| Crystal | Case | Theory | Remark | Formation plus migration energy for long-range diffusion, from the lowest-energy site, charge state +1 [eV] |
|---|---|---|---|---|
| hydrogen interstitial defect in amorphous In-Ga-Mg oxide of metal composition In:Ga:Mg = 1:1:1 | 154-atom supercell, sample 3, EF at the CBM, referenced to ½H2 | HSE06 (relaxed in HSE06) | a learned potential made the glass; the activation energy is too high, to judge by measurements on In-Ga-Zn oxides | 0.90 |